Calculated properties

With PBE, we obtain for Zn3HgS4 (P-43m) (remark: doubtful: it includes the strain energy of another functional's geometry) a mixing energy relative to ZnS and HgS in the F-43m structure of 20.93 meV atom⁻¹.